First-principles data

| Crystal | Symmetry | Method | Result |
|---|---|---|---|
| Li-Tl compound Li₃Tl | Fm3̄m | r2SCAN meta-GGA | states at Fermi level with spin-orbit coupling 0.37 per eV per atom |
| TbPdSb (terbium palladium antimonide) | P6₃/mmc | r2SCAN meta-GGA | bulk modulus 95 GPa |
| ordered Hf₀.₁₈₇₅Zr₀.₈₁₂₅ | Amm2 | r2SCAN meta-GGA | mean Bader basin volume (Hf) 25.8 Å³; mean Bader basin volume (Zr) 22.7 Å³ |
| Ag-Al compound Ag₂Al | P2₁/m | r2SCAN meta-GGA | width of hyperbolic range 0.00 eV; mean interband ε2 from 800 to 2500 nm 40 |
| BaYbFe₄O₇ (barium ytterbium iron oxide) | P2₁ | r²SCAN+U | mean electron mass 26.00 electron masses |
| Hf₂Ir₅GaB₂ (hafnium iridium gallium boride) | P4/mbm | r2SCAN meta-GGA | states at the Fermi level 0.29 per eV per atom |
| CsCuMn₂Cl₈ (cesium copper manganese chloride) | P3̄ | r²SCAN+U+rVV10 | mean Bader basin volume (Cs) 35.3 Å³; mean Bader basin volume (Cu) 9.6 Å³; mean Bader basin volume (Mn) 13.3 Å³; mean Bader basin volume (Cl) 29.0 Å³ |
| RbF·H₂O | Pnma | r2SCAN meta-GGA | mean Bader charge (Rb) 0.90 e; mean Bader charge (O) -1.31 e; mean Bader charge (H) 0.63 e; mean Bader charge (F) -0.85 e |
| RbInAs₂O₇ | P1̄ | HSE06 hybrid DFT | calculated band gap 4.8 eV |
| Sr₄AlRuO₈ (strontium aluminum ruthenium oxide) | Cmmm | r2SCAN meta-GGA | mean Bader charge (Sr) 1.59 e; mean Bader charge (Al) 2.59 e; mean Bader charge (Ru) 2.07 e; mean Bader charge (O) -1.38 e |
| Ca8Pt2Ga | C2/m | r2SCAN meta-GGA | reflectance (450 nm) 52 %; reflectance (550 nm) 56 %; reflectance (633 nm) 62 %; reflectance (650 nm) 63 % |
| KLaUS4 | Imma | r²SCAN+rVV10 | volume 31 Å³ per atom |
| La4BiPTe2 | P2/m | r²SCAN+rVV10 | unscreened plasma energy of free electrons 3.14 eV; least unscreened plasma energy over polarisations 2.91 eV; lowest plasmon 1.28 eV; width of clear window above plasmon 0.00 eV; sunlight absorbed by an opaque piece 65 %; daylight through a 10 nm film 54 % |
| Rb₂TlMn₂F₇ (rubidium thallium manganese fluoride) | I4/mmm | r²SCAN+U | electron mass (in the ab plane) 0.52 m_e; electron mass (along c) 7.7 m_e |
| Ba2Au15Sn2 | R-3m | r2SCAN meta-GGA | volume 21 Å³ per atom |
| Sr-Mg-Au compound SrMg₅Au₃ | Cmcm | r2SCAN meta-GGA | permittivity at 633 nm (ε1) -15; permittivity at 633 nm (ε2) 12 |